## reaction Ir(C2H4)2(Cp)* → Ir(C2H4)2* + (Cp)* on Ir(211) precovered with 7.7 O per nm², 1.82 nm² cell
optB88-vdW//rev-vdW-DF2 results
remark: the same calculation in rev-vdW-DF2 missed its lab check on clean surfaces' barriers; the barrier may be too high, as the path starts above the reactants' lowest state; a lower path may have been missed; DFT didn't follow the whole path
Ea from the adsorbed reactant: 1.29 eV

## w-ZnO:Cd with Cd at 8.33% of cation sites, (0001) film at +2% biaxial strain, one quasi-random Zn44Cd4O48 cell
r2SCAN+rVV10 results
mass density: 5.801 g/cc
ω_eff,⊥ of the polar phonons (⊥ c): 386 1/cm
effective polar phonon frequency for E ∥ c: 349 1/cm

## gaseous ZrF4(NHMe2), name: (dimethylamine)tetrafluorozirconium
binary-encounter-Bethe (BEB) theory on G0W0 levels//ωB97X-D3(BJ) results
remark: not checked against measurements
maximum total ionisation cross section by electron impact: 16.4 Å²
electron energy E_max at peak ionization cross section: 98 eV

## amorphous 3:1:1 indium-gallium-zinc oxide, In atom (bonded to 6 O; 3.59 Å from the defect) at an O vacancy (charge 0; the missing O was bonded to 2 In, 1 Ga and 1 Zn; nearest metals Ga at 1.4 Å, In at 2.0 Å, In at 2.2 Å, Zn at 2.6 Å and Ga at 3.2 Å)
LAK on r2SCAN geometries results
remark: such values missed their lab check, which had only other elements; a learned potential made the glass; it may ionize in a larger cell
¹¹⁵In quadrupolar coupling constant C_Q: 268 MHz

## HfZrO4 (Pc), Ga-on-Hf substitution next to a Ta-on-Hf substitution (Ga_{Hf}–Ta_{Hf}), an ordered alloy, in its lowest form at each charge
hybrid DFT (HSE06) results
remark: not checked against measurements
ΔE^f (q = 0, hydrostatic, ΔV/V0 = -1.5%): -94 meV
ΔE^f (q = 0, hydrostatic, ΔV/V0 = +1.5%): 75 meV
strain-induced shift in formation energy under -2% in-plane biaxial strain on (001), charge state q = 0: -199 meV
strain-induced shift in formation energy under +2% in-plane biaxial strain on (001), charge state q = 0: 10 meV
strain-induced shift in formation energy for charge state q = 0, uniaxial stress along [100], ε = -1%: 11 meV
strain-induced shift in formation energy for charge state q = 0, uniaxial stress along [100], ε = +1%: -28 meV

## zinc-blende ZnS, H-on-S substitution (H_{S}), with the pure elements as reservoirs
rev-vdW-DF2 with HSE06 band edges results
remark: not checked against measurements
defect formation energy E^f for a mid-gap Fermi level: 3.16 eV
most stable charge state with the Fermi level at midgap: 1 e

## gaseous LaCl2, name: lanthanum dichloride
G0W0@ωB97X-D3(BJ)//ωB97X-D3(BJ) results
remark: not checked against measurements
negative of the energy of occupied level 1 relative to vacuum, counted from the highest, degenerate levels grouped: 6.1 eV
negative of the energy of occupied level 2 relative to vacuum, counted from the highest, degenerate levels grouped: 11.2 eV
negative of the energy of occupied level 3 relative to vacuum, counted from the highest, degenerate levels grouped: 11.4 eV
negative of the energy of occupied level 4 relative to vacuum, counted from the highest, degenerate levels grouped: 11.7 eV
negative of the energy of occupied level 5 relative to vacuum, counted from the highest, degenerate levels grouped: 11.9 eV
negative of the energy of occupied level 6 relative to vacuum, counted from the highest, degenerate levels grouped: 23.0 eV

## shorted metal-ferroelectric-metal structure of Pca2_1 HfO2(001) with Zr-terminated ZrB2(0001) as top and bottom electrodes, 8 cation planes thick, AlB2-type ZrB2 strained to fit the film, abrupt single-domain model, polarization counted from cubic fluorite
RPBE on r2SCAN+rVV10 geometries results
remark: the same calculation in HSE06 missed its lab check
electron injection barrier at the electrode from which the polarization points away: 1.08 eV
Φn (P pointing toward the interface): 0.46 eV
φBp at the interface where P points from the electrode into the film: 3.45 eV
hole barrier Φh at the interface with positive bound polarization charge: 4.07 eV

## the aqueous cleavage of the Si-N bond of Si(OH)3-N(CH3)SiH3 (a cluster model of SiCN) by F⁻, 3 further explicit waters, etchant at 1 mol/L, associative path
r2SCAN-D4/SMD//B3LYP-D4 results
remark: this method missed its lab check
G(reactant complex) − G(separated reactants) at 25 °C: 5.9 kJ/mol
Gibbs energy of activation Δ‡G for TS1 measured from the isolated reactants (formation of the Si-F bond, 25 °C): 44.5 kJ/mol
G_rel of the 1st intermediate (adduct, T = 25 °C, referenced to separated reactants): 29.7 kJ/mol
Gibbs free energy of the second transition state (H transfer) relative to the separated reactants at 25 °C: 48.4 kJ/mol
ΔG(IM2) relative to isolated reactants (adduct, T = 25 °C): 38.8 kJ/mol
ΔG(TS3, H transfer) vs. separated reactants at 25 °C: 40.2 kJ/mol

## SiH3SiH2 adsorbed on Si-terminated Mo3Si(110) precovered with 17.7 F per nm², 1.35 nm² cell
optB88-vdW//rev-vdW-DF2 results
remark: the same calculation in rev-vdW-DF2 missed its lab check on clean surfaces; the surface itself rearranges; the layer rearranges into a higher form than its reference, and a lower one may exist; an adsorbed state may be short-lived; an adsorbate has partly split
adsorption energy difference from the bare surface (positive if weaker): 2.71 eV

## Si substituting for Al at the coincidence interface of IrAl(110) with Ta-terminated WC-type TaN(0001), one solute atom per 1.14 nm², matched at 9:16 surface cells, rotated by 5.9°, TaN strained by -0.4% and -4.2%
DFT-PBEsol results
remark: the same calculation in r2SCAN missed its lab check; an idealized interface, with no sites tried inside the TaN; the conductor would break within itself first
change in ideal work of separation per segregant atom, Rice-Wang thermodynamic model, segregant on the IrAl fracture surface (negative if embrittling): -0.18 eV

## cubic Y2O3, Cl-on-O substitution (Cl_{O}), net spin 1 μB at charge 0 and 2 μB at charge -1
DD-r2SCAN results
remark: the host also self-traps holes; such values missed their lab check
full width at half maximum of the emission band at 0 K for hole capture at charge -1: 0.57 eV